Computed values

The reaction O-H* + HfCpCl3 → O-Hf(C5H5)Cl2* + HCl (HfCpCl3 = trichloro(cyclopentadienyl)hafnium) at a full inhibitor layer of (dimethylamino)trimethylsilane (bound by SiMe3(NMe2) + H* → SiC3H9* + C2H7N; 2.8 per nm²), less one molecule per cell, on a-SiO2 with a surface OH coverage of 4.1 per nm² (1.45 nm² supercell, gas pressure 10 Pa) was studied in transition-state theory on r2SCAN+rVV10 (remark: not checked against measurements; one patch of a glass that a learned potential made; the slab has a lower form; with estimated vibrations), where its Arrhenius activation energy of the reaction from the adsorbed state (250 °C) equals 0.66 eV, its log10 of the prefactor of the reaction from the adsorbed state in s⁻¹ (250 °C) equals 12.0, its log10 of the rate constant of the reaction from the adsorbed state in s⁻¹ (250 °C) equals 5.6, its log10 of the reverse rate constant in s⁻¹ (250 °C) equals 9.7, its Arrhenius activation energy of desorption of the gaseous product (250 °C) equals 0.21 eV and its log10 of the prefactor of desorption of the gaseous product in s⁻¹ (250 °C) equals 14.5. The reaction [C4H7O]* + MoCl5 → Cl* + [C4H7O]MoCl4* at a full inhibitor layer of butanal (bound by butanal → C4H7O* + ½ H2; 5.6 per nm²) on bare (100) face of TiN (1.78 nm² supercell, gas pressure 10 Pa) was studied in transition-state theory on rev-vdW-DF2//r2SCAN+rVV10 (remark: not checked against measurements; each molecule is taken to wait as the bound ion; from a constrained structure, not a true saddle; the adsorbed precursor is ionized, so this holds only at about one per cell; the top may be a constrained point on the way into the layer; with estimated vibrations), where its Arrhenius activation energy of the reaction from the adsorbed state (400 °C) equals 1.68 eV and its log10 of the rate constant of the reaction from the adsorbed state in s⁻¹ (400 °C) equals -0.4.